Simulation summary

| Crystal | Symmetry | Functional | Result |
|---|---|---|---|
| ScFe$_{3}$C | Pm$\bar{3}$m | DFT (r2SCAN) | color coordinate L* 72; CIELAB a* (+ red, − green) 0.00; CIELAB yellow-blue coordinate b* 4; C* 4 |
| Cs$_{2}$PdSe$_{2}$ | Immm | r²SCAN+rVV10 | volume 31.7 Å3/atom |
| SrLaTeSe | R3m | r²SCAN+rVV10 | nearest-neighbour La–Se distance 3.09 Å; nearest-neighbour Sr–Se distance 3.10 Å; nearest-neighbour La–Te distance 3.23 Å |
| MnNi$_{9}$Al$_{2}$ | P4/mmm | r²SCAN + SOC | spin-only saturation magnetization μ₀M_s 0.64 T |